corundum (aluminum(III) oxide), zinc–carbon complex (ZnAl–CAl), charge +2, C1 symmetry, atom: the defect's C, with 3 O as neighbours
functional: r2SCAN
on-site IFC along the stiffest principal axis (rest of the lattice fixed): 70.1 eV/Å²
self-force constant along the middle principal axis with the rest of the lattice frozen: 64.1 eV/Å²
lowest eigenvalue of the single-atom Hessian (all other atoms frozen): 23.7 eV/Å²

alpha-quartz SiO2 (P3221), P on Si's site next to Zr on Si's site, charge +1, C1 symmetry, atom: the defect's P, with 4 O as neighbours
functional: r2SCAN
on-site IFC along the stiffest principal axis (rest of the lattice fixed): 71.8 eV/Å²
self-force constant along the middle principal axis with the rest of the lattice frozen: 64.2 eV/Å²
lowest eigenvalue of the single-atom Hessian (all other atoms frozen): 62.4 eV/Å²